Computed values

formula; space group; system; theory; remark; result
intermetallic Pt6SnPb5; R32; biaxially strained by -1.5% in the (0001) plane; r2SCAN+SOC; -; "density of states within about 0.4 eV of the Fermi level 0.431 states/eV per atom; energy relative to the unstrained cell 6.459 meV/atom; mean in-plane stress, positive in tension -3.165 GPa"
intermetallic IrRhIn2; P4/mmm; -; HSE06; -; "density of states within about 0.4 eV of the Fermi level 0.302 states/eV per atom; highest zone-centre vibration of the computed cell 207.0 cm⁻¹; energy of mixing from RhIn and IrIn in the Pm-3m structure -11.01 meV/atom"
Co3NiGa4Ge4 (cobalt nickel gallium germanide); I-42m; -; HSE06; not the ground state; "density of states within about 0.4 eV of the Fermi level 0.161 states/eV per atom; spin polarisation near the Fermi level 45.58 %; largest spin moment on one atom 1.247 μB; energy of mixing from CoGaGe and NiGaGe in the P4/nmm structure -22.79 meV/atom"
intermetallic TiRhIr2Al8; P4/mmm; -; r2SCAN; -; density of states within about 0.4 eV of the Fermi level 0.421 states/eV per atom
TiSn3S6Te2; P3m1; -3% strain applied along the [11-20] axis; r2SCAN+SOC; -; density of states within about 0.4 eV of the Fermi level 0.260 states/eV per atom
CrCuSe4; P2/m; -; PBEsol+SOC; -; "density of states within about 0.4 eV of the Fermi level 0.356 states/eV per atom; largest spin moment on one atom 2.739 μB; largest orbital moment on one atom, in size 0.015 μB"
La2Zn2GeIn; Amm2; -; optB88-vdW; -; density of states within about 0.4 eV of the Fermi level 0.664 states/eV per atom
Rh3AsP; I212121; -; optPBE-vdW; -; density of states within about 0.4 eV of the Fermi level 0.583 states/eV per atom
Pd3AlGa2O6 (palladium aluminum gallium oxide); C2/m; -; optB88-vdW; -; "density of states within about 0.4 eV of the Fermi level 0.182 states/eV per atom; energy of mixing from PdGaO2 and PdAlO2 in the R-3m structure 4.467 meV/atom"
intermetallic SrIrZnCd; Cm; -; optB86b-vdW; -; density of states within about 0.4 eV of the Fermi level 0.509 states/eV per atom
Sc2PN; P4/mmm; -; LDA; -; "density of states within about 0.4 eV of the Fermi level 0.097 states/eV per atom; highest zone-centre vibration of the computed cell 482.7 cm⁻¹"
intermetallic ScPt2Zn3; Cmmm; -; HSE06; -; density of states within about 0.4 eV of the Fermi level 0.426 states/eV per atom